Simulation summary

CuAl (space group C2/m), substitutional Mg impurity at the Al site, crystallographic position 2d, occupied by Al in the ideal crystal, for the cell choice having β = 125°; PBEsol (remark: not checked against measurements); E_f − E_f,min for Mg sites, Cu-rich limit bounded by zero native defect formation energy: 0.20 eV; E_f − E_f,min for Mg sites, Al-rich limit bounded by zero native defect formation energy: 0.20 eV; formation energy relative to the most stable Mg site, at the midpoint of the chemical potential range: 0.20 eV